| compound | space group | system | method | result |
|---|---|---|---|---|
| monoclinic Sc4Se3STe2 | C2 | - | HSE06 | computed band gap 1.46 eV |
| monoclinic Sr2Ni2Ru2Si3Ge | C2 | +1.5% (001) biaxial strain | r²SCAN | lattice constant a 5.793 Å; lattice constant b 11.05 Å; lattice constant c 5.673 Å; density 5.961 g/cm³; mean distance to the nearest neighbour 2.518 Å; shortest distance from Ru to its first shell of neighbours 2.330 Å |
| CsAlS2 | Ama2 | - | PBEsol | volume 33.4 Å³ per atom |
| orthorhombic In3NP2 | Imm2 | - | HLE17 | computed band gap 0.00 eV |